{"compound": "pristine W(110)", "system": "reaction Ru(tmm)(CO)3 → C7H5O3Ru* + H* (by C-H scission; Ru(tmm)(CO)3 = tricarbonyl(trimethylenemethane)ruthenium) at a full inhibitor layer of butanethiol (bound by BuSH → C4H9* + S* + ½ H2; 2.7 per nm²), less one molecule per cell,, supercell area 1.48 nm², p_gas = 10 Pa", "method": "transition-state theory on rev-vdW-DF2//r²SCAN+rVV10", "remark": "not checked against measurements; a lower path may exist; from a constrained structure, not a true saddle; other bonds change too; the inhibitors move aside, over an unknown barrier; the top may be a constrained point on the way into the layer; with estimated vibrations", "decadic logarithm of the rate coefficient in s⁻¹ for reaction out of the adsorbed state at 250 °C": -12.7}
{"compound": "the reaction Me-amd* + H2O* → HMe-amd* + OH* on Ru(0001)", "system": "HMe-amd: N,N'-dimethylacetamidine, Me-amd: N,N'-dimethylacetamidinate", "method": "r²SCAN+rVV10//rev-vdW-DF2", "remark": "the same calculation in rev-vdW-DF2 missed its lab check", "activation energy E_a (reference: reactants adsorbed separately) [eV]": 0.19}
{"compound": "MnP-type NiSi", "space_group": "Pnma", "system": "Fᵢ center, at the lowest point of the migration energy curve", "method": "r²SCAN", "remark": "a rival form or path lies close; not checked against measurements", "Ω_rel [Å3]": 16.0}
{"compound": "F-doped Σ5 (310)[001] symmetric tilt grain boundary in fcc Rh", "system": "interstitial site, solute coverage 1.09 atoms/nm²", "method": "PBEsol + Landauer transport", "remark": "the same calculation in r2SCAN missed its lab check on pure metals' clean boundaries; may not be converged", "excess specific resistance relative to the clean boundary [fΩ m²]": -0.033, "specific resistance (resistance × area) [fΩ m²]": 0.510, "electron reflection coefficient R (mean) [%]": 54.5, "Landauer G/A [×10¹⁵ S/m²]": 1.069}